Calculated properties

single manganese adatom on a bare GaAs(110) surface by transition-state theory on PBEsol with r²SCAN+rVV10's prefactor (remark: the same calculation in r2SCAN+rVV10 missed its lab check on barriers) → single-path hopping rate in the second most favorable direction at 25 °C 2.7e-08 s⁻¹, single-path hopping rate in the second most favorable direction at 100 °C 0.00029 s⁻¹, single-path hopping rate in the second most favorable direction at 250 °C 11 s⁻¹, single-path hopping rate in the second most favorable direction at 400 °C 4000 s⁻¹
C_i near the a-SiO2/a-InGaZnO4 interface, in a-InGaZnO4, 1.4 Å from interface 2, nearest neighbours 1 Ga + 2 O (q = +2) and 2 O + 1 Zn (q = 0) by TASK (remark: one site in one model; shallow levels aren't counted; includes a wider rearrangement of the stack; the defect moves or rebonds away from this site) → stable defect charge at E_F − E_V = 0, with E_V that of a-InGaZnO4 2 e, q at E_F = E_CBM of amorphous InGaZnO4 0.00 e
O vacancy in a-InGaZnO4 (quench rate 270 K/ps), E_F at the CBM, referenced to ½O2 by r2SCAN meta-GGA (remark: a learned potential made the glass; not checked against measurements) → standard deviation among samples of the formation energy at the energetically most favorable site, charge +2 0.20 eV
parallel-stacked WS2/MoS2/WS2 sandwich structure (AbA BcB AbA), anion positions in capital letters, lowest plane first, strained to remove the lattice mismatch by rev-vdW-DF2 (remark: not checked against measurements; this method probably binds layers somewhat too strongly) → interlayer binding energy per unit area per interface 22.64 meV/Å^2
gaseous Cu(OEt), name: ethoxocopper by G0W0@ωB97X-D3(BJ)//ωB97X-D3(BJ) (remark: not checked against measurements) → E_B of occupied level 1 (numbered from the HOMO, degenerate levels grouped) 8.5 eV, E_B of occupied level 2 (numbered from the HOMO, degenerate levels grouped) 8.7 eV, E_B of occupied level 3 (numbered from the HOMO, degenerate levels grouped) 10.1 eV, E_B of occupied level 4 (numbered from the HOMO, degenerate levels grouped) 10.6 eV, E_B of occupied level 5 (numbered from the HOMO, degenerate levels grouped) 10.9 eV, E_B of occupied level 6 (numbered from the HOMO, degenerate levels grouped) 12.7 eV
aqueous cleavage of the Si-Si bond of Si(OH)3-SiH2CH3 (a cluster model of carbon-doped silicon) by HF, plus 3 explicit H2O, etchant conc. 1 M, proceeding associatively by ωB97M-V/C-PCM//B3LYP-D4 (remark: this method missed its lab check) → Gibbs free energy of the reactant complex relative to the separated reactants at 25 °C 20.0 kJ mol⁻¹, activation free energy from the separated reactants to the first transition state (Si–F bond formation) at 25 °C 67.7 kJ mol⁻¹, free energy ΔG of the reaction intermediate referenced to infinitely separated reactants (adduct, 25 °C) 56.6 kJ mol⁻¹, Gibbs energy at 25 °C of the second activated complex (Si–Si bond scission and 3 hydrogen transfers) taking the separated reactants as zero 111.0 kJ mol⁻¹, Gibbs energy ΔG of the post-reactive complex relative to the reactants at infinite separation (25 °C) -116.9 kJ mol⁻¹
anatase (TiO2), Sc_Ti defect, μ_tot(q = 0) = 1 μB, μ_tot(q = -1) = 0 μB by HISS (remark: the same atoms are lower as another defect) → generalized coordinate change ΔQ, charge states 0/-1 2.68 amu^½ Å, ΔR_max between charge states 0 and -1 0.23 Å
H ingress at the Al-terminated (100) face of NiAl, θ_H = 10.6 nm⁻² (7 atoms/cell), least-bound atom, IS: lowest subsurface minimum at depth ≤ 2.15 Å, FS: lowest minimum at depth 2.15–4.3 Å, rest of the adlayer still adsorbed by rev-vdW-DF2 (remark: not checked against measurements) → overall barrier height excluding zero-point energy 0.80 eV, ΔE_ZPE (transition state minus initial state) -0.03 eV, preexponential factor A at 300 °C 1e+13 s⁻¹
hydroxylated β-Ga2O3 substrate, (010) face, OH site density 5.8 nm^-2 (terminal) and 5.8 nm^-2 (bridging), reaction O-InEt2* + H2O → O-InEt(OH)* + C2H6 (co-reactant's ligand exchange; following O-H* + InEt3 → O-InEt2* + C2H6; the grafted In is bonded to one O and two OH of the surface), 1.37 nm² slab cell by rev-vdW-DF2//r²SCAN+rVV10 (remark: not checked against measurements) → adsorption energy before reaction, E(adsorbed) − E(separated) -0.73 eV, reaction energy ΔE, separated reactants → separated products -0.94 eV, energy of the separated products relative to the separated reactants, at the best site found -1.65 eV, reaction energy ΔE, separated reactants → adsorbed products (before desorption) -1.20 eV, energy required to desorb the gaseous product 0.26 eV
amorphous HfO2 with 6.7 OH per nm², band of the skeletal bend at Hf bonded to six O (mixed with the skeletal bend at Hf bonded to Cl and six O; antisymmetric Hf-O stretch of OH bonded to two Hf; one mode per cell) at the reacting site after the step O-H* + O-HfCl3* → (O)2HfCl2* + HCl (earlier: HfCl4 binds at O-H and loses Cl as HCl), 1.2 nm² cell by r²SCAN+rVV10 (remark: one small patch, and a learned potential made the glass; the product may have lower forms; less sure, as it couples to atoms that were held) → fraction of the band's vibrational character from the assigned motion 24 %
a-Ga-Zn-O (Ga:Zn = 1:1) containing an O_i defect, average over sites by HSE06 (relaxed in HSE06) (remark: a learned potential made the glass; not checked against measurements; it may sooner change its charge at most sites; a lower hop is often missed) → lowest single-hop barrier (charge 0, the O-O bond passes to another pair of O) 1.40 eV
thermal ALD of TaN on N-terminated ε-TaN(10-11) from Ta(CH3)3Cl2, then H2, then NH3, doses: 10 Pa for 2 s then 100 Pa for 10 s then 100 Pa for 10 s, with 5 s purges by a mean-field microkinetic model on rev-vdW-DF2 (worse than guessing on published processes) (remark: this model missed its lab check; the model lacks some of a nitride's states, so a lack of growth may be false; growth from the precursor alone may be false; the model has no sink for the precursor's carbon, so any that stays limits growth; the precursor may go on decomposing, so the real window may end far lower; the film may be impure; by-products leave only because the model's crowding weakens their binding; a dose's limit may be the assumed depth at some temperatures; near this end, the deposit is partly or wholly a higher nitride) → T_low of the atomic layer deposition window, scanned from 50 to 400 °C 325 °C
HfSiO4 (I41/amd, #141), Sb_Hf defect, μ_tot(q = -2) = 1 μB, μ_tot(q = -3) = 0 μB by DD-r²SCAN (remark: one charge is never the lowest (negative U); a lower electronic state was found; one vibration describes it poorly; such barriers missed their lab check, and real ones can be far lower) → ΔE_b for electron capture, q = -2 (classical, from potential energy curves along the configuration coordinate) 0.24 eV, Marcus barrier for electron capture in charge state -2 0.16 eV
4H-SiC (P63mc), Au on Si's site, 4H polytype, charge -1, spin 1, on the hexagonal site of Si, about Cs symmetry, nucleus: Si with 4 C at 1.82 to 1.89 Å, 3.16 Å from the atom with the most spin by r²SCAN on HSE06 geometries (remark: the ground state is unsure; the isotropic part lacks core polarization) → ²⁹Si isotropic hyperfine coupling constant 7.73 MHz, axial spin-dipolar term b of the ²⁹Si A-tensor (A∥ = a_iso + 2b) 0.25 MHz
activated complex of the insertion AlF3(g) + SiHCl(g) → Al(SiHClF)F2(g), singlet-state reaction by ωB97X-D3(BJ) → distance between the Al and F atoms of the bond being broken 1.68 Å, Mayer bond order of the breaking Al–F bond 1.00, forming Al–Si bond length 2.52 Å, MBO of the forming Al–Si bond 0.51, forming Si–F bond length 2.90 Å, MBO of the forming Si–F bond 0.05
wurtzite ZnO (P63mc, #186), Re_Zn defect, charge +3, spin 1, about C3v symmetry, nucleus: O with 1 Re at 2.00 Å and 3 Zn at 2.09 Å, 2.0 Å from the atom with the most spin by DD-PBE0 on HSE06 geometries → Fermi contact hyperfine coupling a_iso of ¹⁷O -3.43 MHz, ¹⁷O anisotropic hfi parameter (A∥ − a)/2 5.31 MHz, ¹⁷O quadrupolar coupling constant C_Q -2.61 MHz, atomic spin population (Voronoi partitioning) 0.123 electrons
La-doped polar orthorhombic ZrO2 (Pca2₁) with La on 6.25% of cation sites and charge-compensating vacancies on 1.56% of O sites, Zr30La2O63 SQS (one configuration), (001) film strained biaxially by 0%, collective polarization reversal, o-t-o path by r²SCAN+rVV10 → transition-state cell volume normalised by the number of cation sites 34.62 Å3, calculated band gap (at the transition state) 3.9 eV
coherent rutile TiO2/HfO2 multilayer with periodic (101) stacking, cation planes per layer: 1/3, stress: zero, SG Pc, axes: ideal rutile by DFT (PBEsol) (remark: not checked against measurements) → a-axis length 4.778 Å, lattice constant b 4.784 Å, cell parameter along the c axis 3.149 Å, cell volume per formula unit 35.98 Å3, maximum deviation of the cell angles from 90° 0.3 degrees
bare (0001)-oriented β-Si3N4 surface, intact adsorbed Mo(CO)6, surface coverage 0.67 nm⁻² by r²SCAN on r²SCAN+rVV10 geometries (remark: the surface is metastable, as it has a lower form; at best metastable, as a reacted form is lower) → adsorbate-induced vacuum level shift relative to the adsorbate-free surface -0.10 eV
Si-Si oxidation in SiH2(OH)-SiH3 (Si cluster model) by aqueous H2O2 + HCl, 3 extra explicit H2O, preassociated etchant at 1 mol/L, multistep oxidation by DLPNO-CCSD(T)/CBS//B3LYP-D4 plus ωB97M-V/SMD solvation (remark: this method missed its lab check) → Gibbs free energy of the reactant complex relative to the separated reactants at 25 °C 19.7 kJ mol⁻¹, Gibbs energy of activation for TS1 measured from the separated reactants (Si-O formation and H transfer, 25 °C) 40.2 kJ mol⁻¹, Gibbs energy change from the separated reactants to the first intermediate (adduct) at 25 °C 40.4 kJ mol⁻¹, relative Gibbs energy of the adduct INT2 (25 °C, separated reactants as zero) 47.6 kJ mol⁻¹, Gibbs energy of the third transition state relative to the separated reactants (2 Si-O bonds form, Si-Si breaks, O-O breaks and H transfer, 25 °C) 89.7 kJ/mol, Gibbs energy ΔG of the post-reactive complex relative to the reactants at infinite separation (25 °C) -539.6 kJ mol⁻¹
gallium zinc oxide (amorphous, 5 Ga per 1 Zn), O atom (bonded to 3 Ga; 3.41 Å from the defect) at an O vacancy (charge +2; the missing O was bonded to 3 Ga; nearest metals Ga at 1.5 Å, Ga at 2.0 Å, Ga at 2.8 Å, Ga at 3.0 Å and Ga at 3.4 Å) by r2SCAN meta-GGA (remark: such values missed their lab check; a learned potential made the glass; the sign means little, as η is near 1) → C_Q (e²qQ/h) of ¹⁷O 3.89 MHz, EFG asymmetry parameter η 0.96
an O vacancy in amorphous In-Ga-Sn-Zn oxide (In:Ga:Sn:Zn = 2:1:1:2), Fermi level at the conduction band minimum, against ½O2 by r2SCAN meta-GGA (remark: a learned potential made the glass; not checked against measurements; some of its traps are shallow in r2SCAN, and may ionise in a larger cell) → site-to-site variation (standard deviation) of ΔH_f for the defect with charge 0 0.45 eV
amorphous indium gallium zinc oxide with an atomic ratio of In:Ga:Zn = 5:1:3, H atom (of a hydroxyl; nearest O at 0.998 and 1.68 Å; its O has In at 2.18 Å (which has 5 O), In at 2.20 Å (6 O), Zn at 2.38 Å (5 O)) at interstitial H (charge +1; as a hydroxyl; nearest metals Zn at 2.4 Å, Ga at 2.4 Å, In at 2.4 Å, In at 2.5 Å and Zn at 2.6 Å) by r2SCAN meta-GGA (remark: such values missed their lab check, which had only other elements; a learned potential made the glass) → electric quadrupole coupling constant C_Q of the ²H nucleus 0.192 MHz, EFG asymmetry parameter η 0.07
surface step SiH3N(CH3)2* → N(CH3)2* + SiH3* on Si-terminated tetragonal WSi2(112) with a preadsorbed W coverage of 18.5 nm⁻², simulation cell of 1.24 nm² in the surface plane by r²SCAN+rVV10//rev-vdW-DF2 (remark: the same calculation in rev-vdW-DF2 missed its lab check on clean surfaces' barriers; the barrier may be too high, as the path starts above the reactants' lowest state; the layer is metastable; further bonds break past the saddle) → E_TS relative to the gas-phase reactant -3.37 eV